First-principles data

Within HSE, B2 nickel monoaluminide (space group Pm3̄m, no. 221) (+1% [110] uniaxial strain) is found to have an electronic density of states near the Fermi level (within about 0.2 eV) of 0.301 states/eV per atom, an average band velocity magnitude at EF of 9.590 10⁵ m/s, a total energy per atom referenced to zero strain of 0.764 meV per atom and a longitudinal stress in uniaxial tension (+) or compression (−) of 1.936 GPa.
Li₃PSe₄ (lithium tetraselenophosphate) (space group Pmn2₁, no. 31) was studied in HSE, where its heat of formation equals -0.88 eV atom⁻¹.
AlB2N3 (space group Cm) (+2% biaxial strain in the (001) plane) was studied in rev-vdW-DF2, where its total energy per atom referenced to zero strain equals 10.66 meV per atom and its mean biaxial stress (tension positive) equals 9.597 GPa.
SiC₃N₄ (space group Pm, no. 6) was studied in HSE, where its computed bandgap equals 2.64 eV.